{"formula": "amorphous InGaZnO_x (In/Ga/Zn molar ratio 2/2/1)", "case": "In atom (with a share of the trapped electrons; neighbours O at 2.18, 2.19, 2.22, 2.25 and 2.32 Å; nearest metal In at 2.86 Å; 4.14 Å from the defect) at interstitial H (charge -1; as a hydroxyl; nearest metals Ga at 2.3 Å, In at 2.4 Å, In at 2.4 Å, Zn at 2.5 Å and Ga at 2.5 Å)", "xc": "r2SCAN ΔSCF", "remark": "not checked against measurements; a learned potential made the glass; it may ionize in a larger cell; metals trap two of the electrons, and in HSE06 such forms are almost never as stable as charge +1; without the cell's charged background, about 0.2 eV higher per unit of positive charge", "In 3d XPS binding energy shift vs. the mean over In atoms in the defect-free film [eV]": -0.73}
{"formula": "aqueous complexation of [Pt(H2O)4]²⁺ by C2H8N2 yielding [Pt(C2H8N2)(H2O)2]²⁺ + 2 H2O", "case": "ligand, in any protonation state: ethylenediamine", "xc": "LC-ωPBE-D3(BJ)/SMD//B3LYP-D4 with no outer waters", "remark": "the same calculation in ωB97M-V/SMD missed its lab check; the method's mean absolute error on like measurements is 8.8 log units", "lg K for complex formation at 25 °C": 38.0}